vacuum-separated Hf₀.₅Zr₀.₅O₂ (112) slab containing 8 cation planes and constructed from the tetragonal structure (space group P42/nmc), Miller indices referred to a 3.6 × 3.6 × 5.2 Å cell, alternating Hf and Zr planes, 1 O adsorbed as peroxide per 37 Å² cell on each surface by r²SCAN+rVV10 (remark: not checked against measurements) -> surface stress f along the 5.06 Å cell axis (f > 0 for tension) -0.72 N/m, diagonal component of the surface stress tensor perpendicular to the 5.06 Å lattice vector (tension taken as positive) 6.57 N/m, absolute value of the shear surface stress τ_xy with x parallel to the 5.06 Å lattice vector 0.03 N/m